DFT results

hydroxylated anatase TiO2(001), with 4.7 terminal OH per nm², S atom (in CH3O3S; bonded to 3 O and C) of reacted MeSO3H (split into CH3O3S (on Ti) and H (on O)), coverage 0.78 per nm² | r2SCAN on r2SCAN+rVV10 geometries (remark: the real surface's full reconstruction is left out; other products may be lower) | Bader charge of S (ground state) 3.24 e | Bader charge of S (with the core hole, counting its charge) 2.40 e | adsorbate's gain of Bader electrons with the core hole (which overstates the charge transfer) 0.19